Compound & Symmetry & System & Theory & Remark & Result \\
\hline
MoOF4 adsorbed on Mo(110) precovered with 3.6 C2H5 per nm² & - & 1.12 nm² cell & rev-vdW-DF2 & the layer rearranges into a higher form than its reference, and a lower one may exist; it may split as it lands & q$_{Bader}$(ads) -2.20 e; ΔWF on adsorption 0.68 eV; highest harmonic vibrational frequency of the adsorbate 551 cm-1 \\
substitutional N on an O site near the amorphous Al$_2$O$_3$/amorphous InGa$_3$Zn$_2$O$_8$ interface & - & in the amorphous InGa$_3$Zn$_2$O$_8$, 6.3 Å away from interface 1 & TASK & one site in one model; includes a wider rearrangement of the stack; an unsure charge correction; the same calculation in HSE06 missed its lab check & (+5/+4) charge transition level above the a-InGa$_3$Zn$_2$O$_8$ VBM 1.10 eV \\
amorphous In-Ga-Zn oxide (In:Ga:Zn = 1:1:2) & - & O atom (bonded to 2 In and 1 Ga; to 1 In and 2 Ga without the defect; 3.15 Å from the defect) at an O vacancy (charge 0; the missing O was bonded to 1 In and 2 Zn; nearest metals Zn at 1.9 Å, Zn at 2.0 Å, Ga at 2.7 Å, In at 2.7 Å and Zn at 3.5 Å) & r²SCAN & such values missed their lab check; a learned potential made the glass & C_Q(¹⁷O) 4.20 MHz; electric field gradient asymmetry parameter 0.41 \\
Ga-substituted Pbca Hf$_{0.75}$Zr$_{0.25}$O$_2$ (antipolar orthorhombic), Ga/(all cations) = 12.5%, compensating O vacancy site fraction = 3.12% & - & σ = 0, single SQS configuration, Hf$_{21}$Zr$_7$Ga$_4$O$_{62}$ & LDA & not checked against measurements & pseudocubic lattice parameter, shortest axis 4.945 Å; median of the three pseudocubic lattice parameters 4.994 Å; longest pseudocubic lattice parameter 5.142 Å \\
single C atom on free-standing graphene, divacancy with 4 rim C → N substitutions & - & at the transition state for permeation & r2SCAN+rVV10 & changing places with one of the sheet's atoms may be far easier & highest harmonic vibrational frequency of the guest (sheet fixed) 1048 cm-1; 2nd highest harmonic vibrational frequency of the guest (sheet fixed) 821 cm-1; 3rd highest harmonic normal-mode frequency of the guest with all host atoms frozen 134 cm-1 \\
HfZrO$_4$ & Pc & interstitial H atom complexed with a W-for-Hf substitution, M$_{tot}$ = 1 μ_B at q = 0, M$_{tot}$ = 2 μ_B at q = -1, metastable state at q = 0 & r²SCAN & such barriers missed their lab check, and real ones can be far lower & Marcus barrier for electron capture in charge state 0 0.01 eV \\
gaseous Ru(tBu-dad) & - & name: (1,4-di-tert-butyl-1,4-diazabutadiene)ruthenium & G0W0@ωB97X-D3(BJ)//ωB97X-D3(BJ) & not checked against measurements; a ground state's spin is unsure & binding energy of occupied level 31, counted from the highest, with levels of like energy grouped 22.3 eV; binding energy of occupied level 32, counted from the highest, with levels of like energy grouped 23.9 eV; binding energy of occupied level 33, counted from the highest, with levels of like energy grouped 25.0 eV; binding energy of occupied level 34, counted from the highest, with levels of like energy grouped 27.0 eV; binding energy of occupied level 35, counted from the highest, with levels of like energy grouped 27.5 eV; binding energy of occupied level 36, counted from the highest, with levels of like energy grouped 27.7 eV \\
surface step RhCl(PF3)2* + H* → Rh(PF3)2* + HCl* on an Rh(111) slab carrying 5.1 preadsorbed H atoms per nm² & - & 1.57 nm² cell & harmonic transition-state theory on RPBE//rev-vdW-DF2 & it may split as it lands; the barrier may be too low, as DFT didn't follow the whole path; DFT didn't follow the whole path; may be too fast, as any rise to the separated fragments isn't counted & log10(k$_f$/s⁻¹) at 200 °C, per site at unit coverages 6.3; log10(k$_f$/s⁻¹) at 300 °C, per site at unit coverages 7.8; log10(k$_f$/s⁻¹) at 400 °C, per site at unit coverages 8.9 \\